We ran AM05 on rhombohedral KBrF₆ (potassium hexafluorobromate(V)) (R3̄m) (remark: doubtful: it includes the strain energy of another functional's geometry) and found that its E_form is -1.48 eV/atom.

We ran PBEsol on BaLu2S4 (Fd-3m) (remark: without LO-TO splitting) and found that its ω_max(Γ) is 326 cm^-1.

We ran PET-OMAD-S (machine-learned potential) on cubic TiAuAl intermetallic (F4̄3m) and found that its cell volume per atom is 18.4 Å³ per atom.

We ran HSE06 on orthorhombic ordered CaSe₀.₂₅Te₀.₇₅ (Cmmm) (uniaxial [010] strain of +3%, laterally clamped) and found that its computed energy gap is 2.41 eV.

When orthorhombic cadmium tin telluride (Cd₄SnTe₅) (Imm2) is calculated with BEEF-vdW, the orientationally averaged effective hole mass (harmonic average) is 2.072 m_0.

We ran HSE06 on orthorhombic Mg₃Y₆Al₂In intermetallic (Immm) and found that its DOS within ~0.4 eV of EF is 0.467 states/eV per atom.

When rhombohedral vanadium gallium fluoride (VGaF₆) (R3̄) is calculated with TM, the largest single-site spin moment (m_max) is 1.830 μB.

When cubic TiNiCoAl intermetallic (F4̄3m) is calculated with PET-OMat-S (machine-learned potential), the bulk modulus K is 165 GPa.

We ran LDA on trigonal MgBe₅S₄Te₂ (P3m1) and found that its me* is 0.63 m_0.

We ran BLYP on hexagonal HfTiAg₄Al₂ intermetallic (P6̄m2) (remark: doubtful: it includes the strain energy of another functional's geometry) and found that its E_form is 0.01 eV/atom.

We ran PBEsol on rhombohedral Sr₂Rh₃Zn intermetallic (R3̄m) (constrained to the La₂Rh₃Zn lattice) and found that its ρλ along the c-axis is 64.08 10⁻¹⁶ Ω m².

We ran HSE12 on tetragonal Al₂In₂PAs₃ (P4̄m2) (+2% equibiaxial strain in (110)) (remark: without LO-TO splitting) and found that its ω_max(Γ) is 378 cm^-1.